Calculations on an O atom (neighbours Ga at 1.82 Å (which has 4 O), Zn at 2.00 Å (5 O), In at 2.19 Å (5 O); 2.64 Å from the defect) at an O vacancy (charge +1; the missing O was bonded to 1 Ga and 2 Zn; nearest metals Zn at 1.7 Å, Ga at 1.7 Å, Zn at 2.3 Å, Zn at 2.6 Å and Ga at 3.3 Å) in In-Ga-Zn oxide (amorphous, 1:3:6 metal atomic ratio) with HSE06 on r2SCAN geometries (remark: not checked against measurements; a learned potential made the glass; this form is never the stable one in HSE06) yield a ¹⁷O Fermi contact term of -28.6 MHz, a ¹⁷O hyperfine tensor eigenvalue closest to zero of -19.9 MHz, a ¹⁷O hyperfine principal value (intermediate in magnitude) of -20.0 MHz and a principal ¹⁷O hyperfine coupling constant of largest magnitude of -46.0 MHz. With r²SCAN, we obtain for an O atom (neighbours Ga at 1.89 Å (which has 4 O), Ga at 1.98 Å (4 O), In at 2.15 Å (5 O), In at 2.39 Å (6 O); 2.85 Å from the defect) at an O vacancy (charge +1; the missing O was bonded to 1 In, 2 Ga and 1 Zn; nearest metals Ga at 1.8 Å, In at 2.3 Å, Zn at 2.7 Å, Ga at 2.8 Å and Zn at 3.2 Å) in In-Ga-Zn oxide (amorphous, 1:4:1 metal atomic ratio) (remark: not checked against measurements; a learned potential made the glass; this form is never the stable one in HSE06) a ¹⁷O Fermi contact term of -92.0 MHz, a ¹⁷O hyperfine tensor eigenvalue closest to zero of -79.0 MHz, a ¹⁷O hyperfine principal value (intermediate in magnitude) of -79.0 MHz and a principal ¹⁷O hyperfine coupling constant of largest magnitude of -118 MHz. With HSE06 on r2SCAN geometries, we obtain for an O atom (neighbours Zn at 1.88 Å (which has 4 O), Zn at 2.01 Å (4 O), In at 2.16 Å (4 O), In at 2.21 Å (5 O); 3.21 Å from the defect) at an O vacancy (charge +1; the missing O was bonded to 1 In, 1 Ga and 1 Zn; nearest metals In at 2.1 Å, Zn at 2.2 Å, Ga at 2.5 Å, Zn at 3.4 Å and Zn at 3.5 Å) in In-Ga-Zn oxide (amorphous, 2:1:2 metal atomic ratio) (remark: not checked against measurements; a learned potential made the glass; it may ionize in a larger cell; this form is never the stable one in HSE06) a ¹⁷O Fermi contact term of -76.7 MHz, a ¹⁷O hyperfine tensor eigenvalue closest to zero of -67.1 MHz, a ¹⁷O hyperfine principal value (intermediate in magnitude) of -67.4 MHz and a principal ¹⁷O hyperfine coupling constant of largest magnitude of -95.6 MHz. Calculations on an O atom (neighbours Zn at 1.92 Å (which has 4 O), Zn at 1.95 Å (4 O), In at 2.04 Å (2 O); 3.54 Å from the defect) at an O vacancy holding one H (charge 0; as H on metal; the missing O was bonded to 2 In and 1 Ga; nearest metals Ga at 1.8 Å, In at 2.0 Å, In at 3.0 Å, Zn at 3.1 Å and In at 3.8 Å) in underdense amorphous InGaZnO$_4$ of density 4.75 g/cm³ with HSE06 on r2SCAN geometries (remark: not checked against measurements; a learned potential made the glass; this form is never the stable one in HSE06) yield a ¹⁷O Fermi contact term of -59.0 MHz, a ¹⁷O hyperfine tensor eigenvalue closest to zero of -35.0 MHz, a ¹⁷O hyperfine principal value (intermediate in magnitude) of -35.0 MHz and a principal ¹⁷O hyperfine coupling constant of largest magnitude of -106 MHz. Calculations on an O atom (neighbours Zn at 2.02 Å (which has 4 O), Zn at 2.03 Å (4 O), Zn at 2.10 Å (4 O), Zn at 2.14 Å (4 O), Zn at 2.29 Å (5 O); H at 2.13 Å; 2.13 Å from the defect) at interstitial H (charge 0; as H on metal; nearest metals Zn at 1.7 Å, Zn at 2.0 Å, Zn at 2.0 Å, Zn at 2.7 Å and Zn at 3.1 Å) in amorphous indium-zinc oxide (1:3 In:Zn) with r²SCAN (remark: a learned potential made the glass; the structure isn't a minimum in HSE06; this form is never the stable one in HSE06) yield a ¹⁷O Fermi contact term of -43.0 MHz, a ¹⁷O hyperfine tensor eigenvalue closest to zero of -15.0 MHz, a ¹⁷O hyperfine principal value (intermediate in magnitude) of -15.0 MHz and a principal ¹⁷O hyperfine coupling constant of largest magnitude of -99.0 MHz. With HSE06 on r2SCAN geometries, we obtain for an O atom (neighbours Zn at 1.89 Å (which has 3 O), Zn at 1.95 Å (4 O), In at 2.14 Å (5 O); 3.33 Å from the defect) at an O vacancy (charge +1; the missing O was bonded to 1 In, 1 Ga and 2 Zn; nearest metals Zn at 1.8 Å, Zn at 2.1 Å, In at 2.1 Å, Ga at 2.4 Å and Zn at 3.5 Å) in In-Ga-Zn oxide (amorphous, 1:1:2 metal atomic ratio) (remark: not checked against measurements; a learned potential made the glass; it may ionize in a larger cell; this form is never the stable one in HSE06) a ¹⁷O Fermi contact term of -43.8 MHz, a ¹⁷O hyperfine tensor eigenvalue closest to zero of -34.2 MHz, a ¹⁷O hyperfine principal value (intermediate in magnitude) of -34.6 MHz and a principal ¹⁷O hyperfine coupling constant of largest magnitude of -62.6 MHz. Calculations on an O atom (neighbours Ga at 1.84 Å (which has 4 O), Zn at 1.92 Å (4 O), In at 2.06 Å (5 O); 2.42 Å from the defect) at interstitial H (charge 0; as H on metal; nearest metals Zn at 1.8 Å, Ga at 2.5 Å, Ga at 2.9 Å, Ga at 3.0 Å and Ga at 3.1 Å) in In-Ga-Zn oxide (amorphous, 1:2:1 metal atomic ratio) with r²SCAN (remark: a learned potential made the glass; this form is never the stable one in HSE06) yield a ¹⁷O Fermi contact term of -36.8 MHz, a ¹⁷O hyperfine tensor eigenvalue closest to zero of -24.5 MHz, a ¹⁷O hyperfine principal value (intermediate in magnitude) of -25.1 MHz and a principal ¹⁷O hyperfine coupling constant of largest magnitude of -60.7 MHz. Calculations on an O atom (neighbours Ga at 1.88 Å (which has 4 O), In at 2.08 Å (6 O), In at 2.16 Å (5 O); 3.24 Å from the defect) at an O vacancy holding two H (charge +1; as H2; the missing O was bonded to 1 In, 2 Ga and 1 Zn; nearest metals Ga at 2.1 Å, Ga at 2.3 Å, In at 2.4 Å, Zn at 2.8 Å and Ga at 3.4 Å) in In-Ga-Zn oxide (amorphous, 2:3:1 metal atomic ratio) with HSE06 on r2SCAN geometries (remark: not checked against measurements; a learned potential made the glass; this form is never the stable one in HSE06) yield a ¹⁷O Fermi contact term of -106 MHz, a ¹⁷O hyperfine tensor eigenvalue closest to zero of -97.0 MHz, a ¹⁷O hyperfine principal value (intermediate in magnitude) of -98.0 MHz and a principal ¹⁷O hyperfine coupling constant of largest magnitude of -124 MHz. With LAK on r2SCAN geometries, we obtain for an O atom (neighbours Ga at 1.83 Å (which has 4 O), Ga at 1.87 Å (4 O), Zn at 2.01 Å (4 O); H at 2.13 Å; 2.13 Å from the defect) at interstitial H (charge 0; as H on metal; nearest metals Zn at 1.9 Å, Ga at 1.9 Å, Ga at 2.2 Å, Ga at 2.9 Å and Zn at 2.9 Å) in amorphous gallium-zinc oxide (5:1 Ga:Zn) (remark: a learned potential made the glass; this form is never the stable one in HSE06) a ¹⁷O Fermi contact term of -49.4 MHz, a ¹⁷O hyperfine tensor eigenvalue closest to zero of -29.3 MHz, a ¹⁷O hyperfine principal value (intermediate in magnitude) of -29.5 MHz and a principal ¹⁷O hyperfine coupling constant of largest magnitude of -89.4 MHz. Calculations on an O atom (neighbours In at 2.11 Å (which has 4 O), In at 2.16 Å (5 O), In at 2.25 Å (6 O), In at 2.33 Å (6 O); 2.88 Å from the defect) at interstitial H (charge 0; as H on metal; nearest metals In at 1.9 Å, Ga at 2.5 Å, In at 3.0 Å, Zn at 3.2 Å and In at 3.3 Å) in In-Ga-Zn oxide (amorphous, 2:1:1 metal atomic ratio) with LAK on r2SCAN geometries (remark: a learned potential made the glass; the structure isn't a minimum in HSE06; this form is never the stable one in HSE06) yield a ¹⁷O Fermi contact term of -11.2 MHz, a ¹⁷O hyperfine tensor eigenvalue closest to zero of 2.3 MHz, a ¹⁷O hyperfine principal value (intermediate in magnitude) of 2.7 MHz and a principal ¹⁷O hyperfine coupling constant of largest magnitude of -38.6 MHz. Calculations on an O atom (neighbours Ga at 1.87 Å (which has 4 O), Ga at 1.92 Å (5 O), Ga at 2.00 Å (6 O); 2.67 Å from the defect) at an O vacancy (charge +1; the missing O was bonded to 3 Ga; nearest metals Ga at 1.7 Å, Ga at 1.8 Å, Ga at 2.1 Å, Ga at 3.1 Å and Ga at 3.1 Å) in amorphous Ga$_2$O$_3$ (a-Ga$_2$O$_3$) with LAK on r2SCAN geometries (remark: not checked against measurements; a learned potential made the glass; this form is never the stable one in HSE06) yield a ¹⁷O Fermi contact term of -68.3 MHz, a ¹⁷O hyperfine tensor eigenvalue closest to zero of -58.8 MHz, a ¹⁷O hyperfine principal value (intermediate in magnitude) of -59.3 MHz and a principal ¹⁷O hyperfine coupling constant of largest magnitude of -86.9 MHz. With r²SCAN, we obtain for an O atom (neighbours Zn at 2.10 Å (which has 4 O), In at 2.11 Å (5 O), In at 2.16 Å (6 O), In at 2.25 Å (5 O); 2.43 Å from the defect) at interstitial H (charge 0; as H on metal; nearest metals Zn at 1.8 Å, Zn at 1.8 Å, In at 2.9 Å, In at 3.0 Å and Zn at 3.2 Å) in amorphous indium-zinc oxide (1:1 In:Zn) (remark: a learned potential made the glass; the structure isn't a minimum in HSE06; this form is never the stable one in HSE06) a ¹⁷O Fermi contact term of -27.3 MHz, a ¹⁷O hyperfine tensor eigenvalue closest to zero of -12.8 MHz, a ¹⁷O hyperfine principal value (intermediate in magnitude) of -12.9 MHz and a principal ¹⁷O hyperfine coupling constant of largest magnitude of -56.2 MHz. With LAK on r2SCAN geometries, we obtain for an O atom (neighbours Zn at 2.05 Å (which has 4 O), In at 2.12 Å (5 O), In at 2.12 Å (6 O), Zn at 2.16 Å (5 O); 2.39 Å from the defect) at an O vacancy holding two H (charge +1; as two H on metals; the missing O was bonded to 2 In and 2 Zn; nearest metals Zn at 1.9 Å, In at 2.1 Å, In at 2.3 Å, Zn at 3.0 Å and Zn at 3.4 Å) in amorphous indium-zinc oxide (1:2 In:Zn) (remark: a learned potential made the glass; this form is never the stable one in HSE06) a ¹⁷O Fermi contact term of -32.4 MHz, a ¹⁷O hyperfine tensor eigenvalue closest to zero of -16.6 MHz, a ¹⁷O hyperfine principal value (intermediate in magnitude) of -16.8 MHz and a principal ¹⁷O hyperfine coupling constant of largest magnitude of -63.7 MHz. With LAK on r2SCAN geometries, we obtain for an O atom (neighbours Zn at 2.06 Å (which has 5 O), In at 2.12 Å (4 O), In at 2.19 Å (5 O), In at 2.26 Å (6 O); 2.67 Å from the defect) at an O vacancy (charge +1; the missing O was bonded to 3 In; nearest metals In at 2.1 Å, In at 2.2 Å, In at 2.3 Å, Ga at 3.0 Å and Ga at 3.4 Å) in In-Ga-Zn oxide (amorphous, 3:2:1 metal atomic ratio) (remark: not checked against measurements; a learned potential made the glass; it may ionize in a larger cell; this form is never the stable one in HSE06) a ¹⁷O Fermi contact term of -52.7 MHz, a ¹⁷O hyperfine tensor eigenvalue closest to zero of -41.2 MHz, a ¹⁷O hyperfine principal value (intermediate in magnitude) of -41.7 MHz and a principal ¹⁷O hyperfine coupling constant of largest magnitude of -75.2 MHz. Calculations on an O atom (neighbours Ga at 1.75 Å (which has 3 O), Ga at 1.78 Å (4 O); 3.68 Å from the defect) at an O vacancy holding one H (charge 0; as H on metal; the missing O was bonded to 2 Ga and 2 Zn; nearest metals Zn at 1.9 Å, Ga at 2.1 Å, Ga at 2.1 Å, Zn at 2.3 Å and Zn at 3.2 Å) in amorphous gallium-zinc oxide (1:1 Ga:Zn) with HSE06 on r2SCAN geometries (remark: not checked against measurements; a learned potential made the glass; this form is never the stable one in HSE06) yield a ¹⁷O Fermi contact term of -15.4 MHz, a ¹⁷O hyperfine tensor eigenvalue closest to zero of 10.3 MHz, a ¹⁷O hyperfine principal value (intermediate in magnitude) of 11.0 MHz and a principal ¹⁷O hyperfine coupling constant of largest magnitude of -67.4 MHz. With HSE06 on r2SCAN geometries, we obtain for an O atom (neighbours Ga at 1.80 Å (which has 3 O), Ga at 1.91 Å (5 O), In at 2.28 Å (6 O); 2.0 Å from the defect) at an O vacancy (charge +1; the missing O was bonded to 3 Ga; nearest metals Ga at 1.7 Å, Ga at 1.9 Å, Ga at 2.2 Å, Ga at 3.4 Å and Ga at 3.5 Å) in amorphous indium-gallium oxide (1:5 In:Ga) (remark: not checked against measurements; a learned potential made the glass; this form is never the stable one in HSE06) a ¹⁷O Fermi contact term of -37.0 MHz, a ¹⁷O hyperfine tensor eigenvalue closest to zero of -23.5 MHz, a ¹⁷O hyperfine principal value (intermediate in magnitude) of -24.3 MHz and a principal ¹⁷O hyperfine coupling constant of largest magnitude of -63.2 MHz. With LAK on r2SCAN geometries, we obtain for an O atom (neighbours Zn at 1.96 Å (which has 4 O), Zn at 1.98 Å (4 O), Zn at 1.99 Å (4 O), In at 2.21 Å (4 O); 3.1 Å from the defect) at an O vacancy (charge +1; the missing O was bonded to 1 In and 3 Zn; nearest metals Zn at 2.0 Å, In at 2.0 Å, Zn at 2.3 Å, Zn at 2.4 Å and Zn at 3.6 Å) in amorphous In-Zn oxide (In:Zn = 1:5) (remark: not checked against measurements; a learned potential made the glass; this form is never the stable one in HSE06) a ¹⁷O Fermi contact term of -31.8 MHz, a ¹⁷O hyperfine tensor eigenvalue closest to zero of -23.4 MHz, a ¹⁷O hyperfine principal value (intermediate in magnitude) of -23.5 MHz and a principal ¹⁷O hyperfine coupling constant of largest magnitude of -48.7 MHz. Calculations on an O atom (neighbours Ga at 1.87 Å (which has 3 O), Ga at 1.88 Å (4 O), In at 2.16 Å (5 O); 2.95 Å from the defect) at an O vacancy holding one H (charge 0; as H on metal; the missing O was bonded to 3 Ga; nearest metals Ga at 1.9 Å, Ga at 1.9 Å, Ga at 2.5 Å, Ga at 3.3 Å and Ga at 3.3 Å) in In-Ga-Zn oxide (amorphous, 1:3:2 metal atomic ratio) with LAK on r2SCAN geometries (remark: not checked against measurements; a learned potential made the glass; this form is never the stable one in HSE06) yield a ¹⁷O Fermi contact term of -85.0 MHz, a ¹⁷O hyperfine tensor eigenvalue closest to zero of -69.0 MHz, a ¹⁷O hyperfine principal value (intermediate in magnitude) of -69.0 MHz and a principal ¹⁷O hyperfine coupling constant of largest magnitude of -116 MHz. Calculations on an O atom (neighbours In at 2.21 Å (which has 6 O), In at 2.28 Å (6 O), In at 2.30 Å (5 O), In at 2.32 Å (4 O); 2.46 Å from the defect) at an O vacancy holding one H (charge 0; as H on metal; the missing O was bonded to 3 In; nearest metals In at 1.6 Å, In at 2.1 Å, In at 2.4 Å, In at 3.1 Å and In at 3.8 Å) in amorphous In$_2$O$_3$ (a-In$_2$O$_3$) with HSE06 on r2SCAN geometries (remark: not checked against measurements; a learned potential made the glass; this form is never the stable one in HSE06) yield a ¹⁷O Fermi contact term of -42.3 MHz, a ¹⁷O hyperfine tensor eigenvalue closest to zero of -31.0 MHz, a ¹⁷O hyperfine principal value (intermediate in magnitude) of -31.5 MHz and a principal ¹⁷O hyperfine coupling constant of largest magnitude of -64.5 MHz. With LAK on r2SCAN geometries, we obtain for an O atom (neighbours Ga at 1.87 Å (which has 3 O), Ga at 2.08 Å (6 O), In at 2.19 Å (5 O), In at 2.39 Å (6 O); 2.68 Å from the defect) at an O vacancy (charge +1; the missing O was bonded to 2 In and 1 Ga; nearest metals Ga at 1.8 Å, In at 2.2 Å, In at 2.6 Å, In at 3.2 Å and In at 3.4 Å) in amorphous indium-gallium oxide (2:1 In:Ga) (remark: not checked against measurements; a learned potential made the glass; it may ionize in a larger cell; this form is never the stable one in HSE06) a ¹⁷O Fermi contact term of -69.2 MHz, a ¹⁷O hyperfine tensor eigenvalue closest to zero of -59.8 MHz, a ¹⁷O hyperfine principal value (intermediate in magnitude) of -60.1 MHz and a principal ¹⁷O hyperfine coupling constant of largest magnitude of -87.7 MHz. Calculations on an O atom (neighbours Ga at 1.94 Å (which has 4 O), Zn at 2.00 Å (4 O), Zn at 2.03 Å (4 O), Zn at 2.09 Å (4 O); 2.73 Å from the defect) at an O vacancy (charge +1; the missing O was bonded to 1 In, 1 Ga and 2 Zn; nearest metals Ga at 1.8 Å, Zn at 2.2 Å, In at 2.5 Å, Zn at 2.6 Å and Zn at 3.2 Å) in In-Ga-Zn oxide (amorphous, 1:1:4 metal atomic ratio) with r²SCAN (remark: not checked against measurements; a learned potential made the glass; this form is never the stable one in HSE06) yield a ¹⁷O Fermi contact term of -58.2 MHz, a ¹⁷O hyperfine tensor eigenvalue closest to zero of -46.1 MHz, a ¹⁷O hyperfine principal value (intermediate in magnitude) of -46.3 MHz and a principal ¹⁷O hyperfine coupling constant of largest magnitude of -82.3 MHz. With r²SCAN, we obtain for an O atom (neighbours Zn at 2.16 Å (which has 5 O), In at 2.18 Å (5 O), In at 2.20 Å (5 O), In at 2.26 Å (5 O); 2.82 Å from the defect) at an O vacancy (charge +1; the missing O was bonded to 4 In; nearest metals In at 2.2 Å, In at 2.3 Å, In at 2.4 Å, In at 2.5 Å and In at 3.2 Å) in amorphous In-Ga-Zn oxide (In:Ga:Zn = 4:2:3) (remark: not checked against measurements; a learned potential made the glass; it may ionize in a larger cell; this form is never the stable one in HSE06) a ¹⁷O Fermi contact term of -77.0 MHz, a ¹⁷O hyperfine tensor eigenvalue closest to zero of -71.0 MHz, a ¹⁷O hyperfine principal value (intermediate in magnitude) of -71.0 MHz and a principal ¹⁷O hyperfine coupling constant of largest magnitude of -90.0 MHz. With HSE06 on r2SCAN geometries, we obtain for an O atom (neighbours Ga at 1.86 Å (which has 3 O), Zn at 1.98 Å (4 O), Zn at 2.19 Å (4 O), In at 2.19 Å (5 O); 2.81 Å from the defect) at an O vacancy (charge +1; the missing O was bonded to 1 In, 1 Ga and 2 Zn; nearest metals Ga at 1.7 Å, Zn at 1.8 Å, Zn at 2.0 Å, In at 2.6 Å and Zn at 3.3 Å) in amorphous In-Ga-Zn oxide (In:Ga:Zn = 5:1:6) (remark: not checked against measurements; a learned potential made the glass; this form is never the stable one in HSE06) a ¹⁷O Fermi contact term of -26.4 MHz, a ¹⁷O hyperfine tensor eigenvalue closest to zero of -16.8 MHz, a ¹⁷O hyperfine principal value (intermediate in magnitude) of -17.1 MHz and a principal ¹⁷O hyperfine coupling constant of largest magnitude of -45.2 MHz. With HSE06 on r2SCAN geometries, we obtain for an O atom (neighbours Ga at 1.85 Å (which has 3 O), Zn at 1.97 Å (4 O), Zn at 2.03 Å (4 O), Zn at 2.20 Å (5 O); 2.97 Å from the defect) at an O vacancy (charge +1; the missing O was bonded to 1 Ga and 3 Zn; nearest metals Ga at 1.5 Å, Zn at 1.9 Å, Zn at 2.2 Å, Zn at 2.3 Å and Zn at 3.4 Å) in amorphous gallium-zinc oxide (1:5 Ga:Zn) (remark: not checked against measurements; a learned potential made the glass; this form is never the stable one in HSE06) a ¹⁷O Fermi contact term of -23.3 MHz, a ¹⁷O hyperfine tensor eigenvalue closest to zero of -8.7 MHz, a ¹⁷O hyperfine principal value (intermediate in magnitude) of -8.8 MHz and a principal ¹⁷O hyperfine coupling constant of largest magnitude of -52.4 MHz.